Calculated properties

With rev-vdW-DF2, we obtain for an ordered monolayer of the thiol C2H6S (R-SH → RS* + ½ H2, R = ethyl) on unfunctionalized TiN(100) (Γ = 3.2 molecules nm⁻², 2/cell) (remark: not checked against measurements) a reaction energy per molecule (from the uncoated surface and the gas, negative if favourable) of -1.25 eV, a reaction energy per area (from the uncoated surface and the gas, negative if favourable) of -4.0 eV/nm² and a work function of the uncoated surface of 3.18 eV.

Calculations on an ordered monolayer of the alcohol C12H26O (R-OH → RO* + ½ H2, R = dodecyl) on W(110) (clean surface) (Γ = 3.54 molecules nm⁻², 1/cell) with optB88-vdW on rev-vdW-DF2 geometries (remark: not checked against measurements) yield a reaction energy per molecule (from the uncoated surface and the gas, negative if favourable) of -2.94 eV.

With optB88-vdW on rev-vdW-DF2 geometries, we obtain for an ordered monolayer of the alkene C10H20 (Ge-H* + R-CH=CH2 → Ge-CH2CH2R*, R = octyl) on Ge(100)-(2×1):H with one H per dimer Ge (Γ = 3.13 molecules nm⁻², 1/cell) (remark: not checked against measurements) a reaction energy per molecule (from the uncoated surface and the gas, negative if favourable) of -2.26 eV.

Calculations on an ordered monolayer of the thiol C10H5F17S (R-SH → RS* + H*, R = 1H,1H,2H,2H-perfluorodecyl, H* on a surface anion) on bare wurtzite ZnO(10-10) (2.98 molecules per nm², 1 per cell) with rev-vdW-DF2 (remark: not checked against measurements) yield a reaction energy per molecule (from the uncoated surface and the gas, negative if favourable) of -2.56 eV and a reaction energy per area (from the uncoated surface and the gas, negative if favourable) of -7.6 eV/nm².